Simulation summary

Crystal	Space group	Method	Result
LiAg3HfTe4	P-43m	hybrid DFT (HSE06)	calculated least direct gap 2.73 eV; calculated band gap with spin-orbit coupling 2.19 eV; calculated least direct gap with spin-orbit coupling 2.61 eV
CdNpO6Pb2	No. 14	r2SCAN+U	calculated least direct gap 2.52 eV; calculated band gap with spin-orbit coupling 2.08 eV
RbLa3F10	Fm-3m	hybrid DFT (HSE06)	calculated least direct gap 8.75 eV; calculated band gap with spin-orbit coupling 8.71 eV
LaPd2F11	I4/mcm	hybrid DFT (HSE06)	calculated least direct gap 3.52 eV; calculated band gap with spin-orbit coupling 3.49 eV
C14H7NaO8	No. 2	hybrid DFT (HSE06)	calculated least direct gap 2.77 eV; calculated band gap with spin-orbit coupling 2.71 eV
Br7Rh3Te	No. 156	r2SCAN+rVV10	calculated least direct gap 1.25 eV; calculated band gap with spin-orbit coupling 1.19 eV
AgBrCl2Li2	No. 36	hybrid DFT (HSE06)	calculated least direct gap 4.63 eV; calculated band gap with spin-orbit coupling 4.38 eV
SrFe3O(PO4)3	P21/m	hybrid DFT (HSE06)	calculated least direct gap 3.43 eV